Calculated properties

monoclinic YScN₂ in C2/m, #12, (001) biaxial strain, ε_∥ = +3%, ε_⊥ = 0 by PET-MAD-S 1.6+D3(BJ) (machine-learned potential) => energy relative to the unstrained structure 28.04 meV atom⁻¹, mean in-plane stress σ_∥ (positive = tensile) 10.77 GPa
orthorhombic WPdSi in Pnma, #62, biaxial ε_∥ = +2%, (001) plane by PET-MAD-S 1.6 (machine-learned potential) (remark: doubtful: it relaxed to a cell whose proportions differ from the given one's by over 8%) => energy relative to the unstrained structure 8.250 meV atom⁻¹, mean in-plane stress σ_∥ (positive = tensile) 4.468 GPa
monoclinic AgSbCl₄ in C2/m, #12, (100) biaxial strain, ε_∥ = +3%, ε_⊥ = 0 by vdW-DF-cx => energy relative to the unstrained structure 6.458 meV atom⁻¹, mean in-plane stress σ_∥ (positive = tensile) 1.212 GPa
orthorhombic HfZrTi₂Se₈ in Pmm2, #25, biaxial ε_∥ = -2%, (001) plane by PBEsol => energy relative to the unstrained structure 12.73 meV atom⁻¹, mean in-plane stress σ_∥ (positive = tensile) -4.536 GPa